Computed values

* Ge, substitutional Be atom, defect charge of -2: HSE06 (remark: from a small supercell, whose images affect the defect strongly) Be–Ge distance to the 4 nearest Ge neighbors 2.25 Å, harmonic beryllium–germanium stretch constant for the 4 closest germanium atoms 5.4 eV/Å²